Calculated properties

DFT-HSE06 gives the Sn<sub>Ga</sub>-V<sub>Ga</sub> complex in GaAs (q = -1, S = 1/2, approximately C1 symmetry) (remark: probably depends on the cell's size; sensitive to the k-mesh) a sum of As atomic spin populations of 0.86 electrons, a sum of Ga atomic spin populations of 0.14 electrons and a sum of Sn atomic spin populations of 0.00 electrons.